[PBEsol, quasi-harmonic to first order] PaRu (Cmcm): linear thermal expansivity α averaged from 300 K to 1000 K using the PBEsol functional = 8.2 ppm/K, direction-averaged linear CTE at 300 K from PBEsol = 8.0 ppm/K, thermodynamic Gruneisen parameter γth from PBEsol at T = 300 K = 1.82
[PBEsol, quasi-harmonic to first order] TaAs (I4₁md): linear thermal expansivity α averaged from 300 K to 1000 K using the PBEsol functional = 6.5 ppm/K, direction-averaged linear CTE at 300 K from PBEsol = 6.1 ppm/K, thermodynamic Gruneisen parameter γth from PBEsol at T = 300 K = 1.51
[PBEsol, quasi-harmonic to first order] Zr₂HgN (P6₃/mmc): linear thermal expansivity α averaged from 300 K to 1000 K using the PBEsol functional = 8.2 ppm/K, direction-averaged linear CTE at 300 K from PBEsol = 7.6 ppm/K, thermodynamic Gruneisen parameter γth from PBEsol at T = 300 K = 1.53
[PBEsol, quasi-harmonic to first order] Hf₃SiN (Cmcm): linear thermal expansivity α averaged from 300 K to 1000 K using the PBEsol functional = 7.3 ppm/K, direction-averaged linear CTE at 300 K from PBEsol = 6.5 ppm/K, thermodynamic Gruneisen parameter γth from PBEsol at T = 300 K = 1.53, PBEsol thermal pressure coefficient at 300 K = 3.58 MPa/K
[PBEsol, quasi-harmonic to first order] Zr₅Sn₃B (P6₃/mcm): linear thermal expansivity α averaged from 300 K to 1000 K using the PBEsol functional = 8.2 ppm/K, direction-averaged linear CTE at 300 K from PBEsol = 7.8 ppm/K, thermodynamic Gruneisen parameter γth from PBEsol at T = 300 K = 1.44, PBEsol thermal pressure coefficient at 300 K = 2.80 MPa/K
[PBEsol, quasi-harmonic to first order] PrB₆ (Pm3̄m): linear thermal expansivity α averaged from 300 K to 1000 K using the PBEsol functional = 8.5 ppm/K, direction-averaged linear CTE at 300 K from PBEsol = 6.5 ppm/K, thermodynamic Gruneisen parameter γth from PBEsol at T = 300 K = 1.50 [measured: linear thermal expansion coefficient 7.5 10⁻⁶/K (CaB6 type)]
[PBEsol, quasi-harmonic to first order] rock-salt TmSb: linear thermal expansivity α averaged from 300 K to 1000 K using the PBEsol functional = 10.3 ppm/K, direction-averaged linear CTE at 300 K from PBEsol = 10.1 ppm/K, thermodynamic Gruneisen parameter γth from PBEsol at T = 300 K = 1.40 [measured: Grüneisen parameter -1.4 (single crystal, crystal-field Schottky contribution, below 10 K, not lattice value, thermal expansion)]
[PBEsol, quasi-harmonic to first order] Tm₄IrHg₃ (Cmmm): linear thermal expansivity α averaged from 300 K to 1000 K using the PBEsol functional = 12.6 ppm/K, direction-averaged linear CTE at 300 K from PBEsol = 12.5 ppm/K, thermodynamic Gruneisen parameter γth from PBEsol at T = 300 K = 1.79, PBEsol thermal pressure coefficient at 300 K = 3.34 MPa/K
[PBEsol, quasi-harmonic to first order] Hf₆PtAl₂ (P6̄2m): linear thermal expansivity α averaged from 300 K to 1000 K using the PBEsol functional = 9.9 ppm/K, direction-averaged linear CTE at 300 K from PBEsol = 9.6 ppm/K, thermodynamic Gruneisen parameter γth from PBEsol at T = 300 K = 1.79, PBEsol thermal pressure coefficient at 300 K = 3.67 MPa/K
[PBEsol, quasi-harmonic to first order] Zr5AlPb3 (P63/mcm): linear thermal expansivity α averaged from 300 K to 1000 K using the PBEsol functional = 10.2 ppm/K, direction-averaged linear CTE at 300 K from PBEsol = 9.7 ppm/K, thermodynamic Gruneisen parameter γth from PBEsol at T = 300 K = 1.69, PBEsol thermal pressure coefficient at 300 K = 3.12 MPa/K
[PBEsol, quasi-harmonic to first order] PrRuC₂ (Amm2): linear thermal expansivity α averaged from 300 K to 1000 K using the PBEsol functional = 7.1 ppm/K, direction-averaged linear CTE at 300 K from PBEsol = 6.4 ppm/K, thermodynamic Gruneisen parameter γth from PBEsol at T = 300 K = 1.25, PBEsol thermal pressure coefficient at 300 K = 2.81 MPa/K
[PBEsol, quasi-harmonic to first order] Ho₃InN (Pm3̄m): linear thermal expansivity α averaged from 300 K to 1000 K using the PBEsol functional = 9.3 ppm/K, direction-averaged linear CTE at 300 K from PBEsol = 8.6 ppm/K, thermodynamic Gruneisen parameter γth from PBEsol at T = 300 K = 1.37, PBEsol thermal pressure coefficient at 300 K = 2.52 MPa/K